When Co substituting for Cu (next to 2 Al, 6 Cu, 2 Nb and 2 Ta) in TaNbCu3Al3 [P4mm] (1 in 12) is calculated with PBEsol, the substitution energy is -0.29 eV.
When FePd2Cu [I4/mmm] is calculated with HSE06 (remark: doubtful: the cells may be in different spin or electronic states, so their differences needn't come from the stated change), the D(E) averaged from about 0.2 eV below to about 0.2 eV above E_F is 0.289 states/eV per atom, the DOS spin polarization near E_F is -39.96 % and the largest local spin magnetic moment μ_spin is 3.721 μ_B.